Simulation summary

Within HSE06 on r²SCAN+rVV10 geometries, monoclinic (P21/c) Hf0.5Zr0.5O2 with Sm on 12.5% of the cation sites and compensating vacancies on 3.12% of the O sites (stress-free, one quasi-random Hf14Zr14Sm4O62 cell) (remark: not checked against measurements; the polar phase is strongly distorted) is found to have an energy difference from the polar Pca2_1 phase, E − E(Pca2_1) of -35.3 meV per formula unit.
antipolar orthorhombic (Pbca) ZrO2 with Al on 6.25% of the cation sites and compensating vacancies on 1.56% of the O sites (stress-free, one quasi-random Zr30Al2O63 cell) was studied in r²SCAN+rVV10 (remark: not checked against measurements), where its energy difference from the polar Pca2_1 phase, E − E(Pca2_1) equals 8.4 meV per formula unit.
Within LDA, Ti-doped m-ZrO2 (P21/c), 25 cat% Ti (stress-free, Zr24Ti8O64 SQS supercell, one configuration) (remark: not checked against measurements) is found to have an energy difference from the polar Pca2_1 phase, E − E(Pca2_1) of -59.1 meV per formula unit.
antipolar o-HfO2 (Pbca) with uncompensated V_O on 4.69% of O sites (fully relaxed Hf32O61 supercell) was studied in GGA-PBEsol (remark: not checked against measurements), where its energy difference from the polar Pca2_1 phase, E − E(Pca2_1) equals -17.7 meV per formula unit.
tetragonal (P42/nmc) Hf0.5Zr0.5O2 with In on 3.12% of the cation sites and Ta on 3.12% of the cation sites (stress-free, one quasi-random Hf15Zr15InTaO64 cell) was studied in GGA-PBEsol (remark: the same calculation in r2SCAN+rVV10 missed its lab check), where its energy difference from the polar Pca2_1 phase, E − E(Pca2_1) equals 50.8 meV per formula unit.
Within LDA, antipolar orthorhombic (Pbca) ZrO2 with Y on 12.5% of the cation sites and compensating vacancies on 3.12% of the O sites, with the dopants filling adjacent cation planes in turn, normal to the polar phase's b axis (fully relaxed Zr28Y4O62 supercell) (remark: not checked against measurements; the polar phase is strongly distorted) is found to have an energy difference from the polar Pca2_1 phase, E − E(Pca2_1) of -1.0 meV per formula unit.
tetragonal ZrO2 (P42/nmc) with cation sites 3.12% occupied by Si and O sites 3.12% vacant, uncompensated (stress-free, Zr31SiO62 SQS supercell, one configuration) was studied in LDA (remark: the same calculation in r2SCAN+rVV10 missed its lab check), where its energy difference from the polar Pca2_1 phase, E − E(Pca2_1) equals -22.2 meV per formula unit.
tetragonal (P42/nmc) Hf0.5Zr0.5O2 with Ba on 9.38% of the cation sites and compensating vacancies on 4.69% of the O sites (stress-free, one quasi-random Zr15Hf14Ba3O61 cell) was studied in HSE06 on r²SCAN+rVV10 geometries (remark: the same calculation in r2SCAN+rVV10 missed its lab check; a more distorted form of the stress-free polar phase is lower; the tetragonal cell is distorted, and is tetragonal only on average), where its energy difference from the polar Pca2_1 phase, E − E(Pca2_1) equals -44.2 meV per formula unit.
Gd,Si-codoped t-ZrO2 (P42/nmc) with 6.25% Gd and 3.12% Si on the cation sublattice and 1.56% of O sites vacant for charge compensation (stress-free, Zr29Gd2SiO63 SQS supercell, one configuration) was studied in r²SCAN+rVV10 (remark: this method missed its lab check), where its energy difference from the polar Pca2_1 phase, E − E(Pca2_1) equals -35.5 meV per formula unit.
zirconium-substituted tetragonal HfO2 (P42/nmc) with a cation doping level of 75% and sequential dopant filling of adjacent cation layers parallel to (100) of the ferroelectric phase (fully relaxed Zr24Hf8O64 supercell) was studied in r²SCAN (remark: the same calculation in r2SCAN+rVV10 missed its lab check), where its energy difference from the polar Pca2_1 phase, E − E(Pca2_1) equals 43.8 meV per formula unit.
Within r²SCAN, Mg-doped, O-deficient tetragonal ZrO2 (P42/nmc) with Mg on 3.12% of cation sites and compensating vacancies on 1.56% of O sites (stress-free, Zr31MgO63 SQS supercell, one configuration) (remark: the same calculation in r2SCAN+rVV10 missed its lab check) is found to have an energy difference from the polar Pca2_1 phase, E − E(Pca2_1) of 20.7 meV per formula unit.
antipolar orthorhombic Hf0.5Zr0.5O2 (Pbca) with 6.25% of the cations replaced by Ta and 3.12% of the anions by N (stress-free, Hf15Zr15Ta2O62N2 SQS supercell, one configuration) was studied in r²SCAN+rVV10 (remark: not checked against measurements), where its energy difference from the polar Pca2_1 phase, E − E(Pca2_1) equals -14.7 meV per formula unit.